Calculated properties

At the r2SCAN+rVV10 with HSE06 band edges level, an Ag monovacancy (VAg) in Rb₂AgNbS₄ [Fddd] shows an unpaired-electron count n_unp at a net charge of +1 of 0.00, an unpaired-electron count n_unp at a net charge of 0 of 1 and an unpaired-electron count n_unp at a net charge of -1 of 0.00.
At the r2SCAN with HSE06 band edges level, an As monovacancy (VAs) in chalcopyrite ZnGeAs₂ (remark: further charges may be stable) shows an unpaired-electron count n_unp at a net charge of 0 of 1 and an unpaired-electron count n_unp at a net charge of -1 of 0.00.
At the r2SCAN with HSE06 band edges level, interstitial Ta in Bi3TaO7 [P-1] (remark: further charges may be stable) shows an unpaired-electron count n_unp at a net charge of +5 of 0.00, an unpaired-electron count n_unp at a net charge of +4 of 1 and an unpaired-electron count n_unp at a net charge of +1 of 0.00.
At the r2SCAN with HSE06 band edges level, a Zn-on-Ge antisite defect (ZnGe) in ZnGeO₃ ilmenite shows an unpaired-electron count n_unp at a net charge of 0 of 2, an unpaired-electron count n_unp at a net charge of -1 of 1 and an unpaired-electron count n_unp at a net charge of -2 of 0.00.
According to r2SCAN with HSE06 band edges, a N monovacancy (VN) in Zn₂GeSiN₄ [P2₁] (Wyck. 2a, frac. coords. 0.44 0.87 0.39) (remark: further charges may be stable) has an unpaired-electron count n_unp at a net charge of +3 of 0.00, an unpaired-electron count n_unp at a net charge of +1 of 0.00, an unpaired-electron count n_unp at a net charge of 0 of 1 and an unpaired-electron count n_unp at a net charge of -1 of 0.00.
According to r2SCAN with HSE06 band edges, C substituting for O (CO) in Sm(SeO₃)Cl [Pnma] (4c site (0.25, 0.25, 0.81)) (remark: further charges may be stable) has an unpaired-electron count n_unp at a net charge of +3 of 1, an unpaired-electron count n_unp at a net charge of +2 of 0.00, an unpaired-electron count n_unp at a net charge of +1 of 1 and an unpaired-electron count n_unp at a net charge of 0 of 0.00.
At the r2SCAN+rVV10 with HSE06 band edges level, F substituting for Cl (FCl) in NbSe₂Cl₂ [P1̄] (Wyckoff site 2i, x = 0.16, y = 0.99, z = 0.78) (remark: further charges may be stable) shows an unpaired-electron count n_unp at a net charge of +1 of 1 and an unpaired-electron count n_unp at a net charge of 0 of 0.00.
According to r2SCAN with HSE06 band edges, Ce substituting for Li (CeLi) in Rb₂Li₂SiO₄ [P1̄] (Wyckoff site 2i, x = 0.2, y = 0.59, z = 0.42) has an unpaired-electron count n_unp at a net charge of +3 of 0.00, an unpaired-electron count n_unp at a net charge of +2 of 1 and an unpaired-electron count n_unp at a net charge of +1 of 2.
At the r2SCAN with HSE06 band edges level, Cr substituting for Zn (CrZn) in wurtzite-stannite Cu₂ZnGeS₄ [Pmn2₁] shows an unpaired-electron count n_unp at a net charge of +1 of 3, an unpaired-electron count n_unp at a net charge of 0 of 4 and an unpaired-electron count n_unp at a net charge of -1 of 5.
At the r2SCAN with HSE06 band edges level, Y on Ba's site in BaAlF5 [P21/c] (site 4e at 0.28 0.23 0.02) shows an unpaired-electron count n_unp at a net charge of +1 of 0.00, an unpaired-electron count n_unp at a net charge of 0 of 1 and an unpaired-electron count n_unp at a net charge of -1 of 0.00.
According to r2SCAN with HSE06 band edges, Ge vacancy in SnGeO4 [Cmmm] has an unpaired-electron count n_unp at a net charge of -3 of 1 and an unpaired-electron count n_unp at a net charge of -4 of 0.00.
At the r2SCAN with HSE06 band edges level, Ag vacancy in SrAgAsO4 [Cmcm] (remark: further charges may be stable) shows an unpaired-electron count n_unp at a net charge of 0 of 1 and an unpaired-electron count n_unp at a net charge of -1 of 0.00.
According to r2SCAN with HSE06 band edges, an In-on-Sb antisite defect (InSb) in Mg₂InSbN₄ [Pmn2₁] has an unpaired-electron count n_unp at a net charge of +4 of 0.00, an unpaired-electron count n_unp at a net charge of +3 of 1, an unpaired-electron count n_unp at a net charge of +2 of 0.00, an unpaired-electron count n_unp at a net charge of 0 of 2, an unpaired-electron count n_unp at a net charge of -1 of 1 and an unpaired-electron count n_unp at a net charge of -2 of 0.00.
At the r2SCAN+rVV10 with HSE06 band edges level, As on S's site in Zn2P2S6 [C2/m] (site 8j at 0.25 0.33 0.25) (remark: further charges may be stable) shows an unpaired-electron count n_unp at a net charge of +3 of 0.00, an unpaired-electron count n_unp at a net charge of 0 of 1 and an unpaired-electron count n_unp at a net charge of -1 of 0.00.
At the r2SCAN with HSE06 band edges level, a native O interstitial (Oᵢ) in Na₃SbO₃ [I4̄3m] shows an unpaired-electron count n_unp at a net charge of +2 of 0.00, an unpaired-electron count n_unp at a net charge of 0 of 0.00, an unpaired-electron count n_unp at a net charge of -1 of 1 and an unpaired-electron count n_unp at a net charge of -2 of 0.00.
At the r2SCAN with HSE06 band edges level, C substituting for Sb (CSb) in Hf₂ZrPt₄Sb₄ [I4̄2m] (4e site (0, 0, 0.27)) shows an unpaired-electron count n_unp at a net charge of +1 of 0.00, an unpaired-electron count n_unp at a net charge of 0 of 1 and an unpaired-electron count n_unp at a net charge of -1 of 0.00.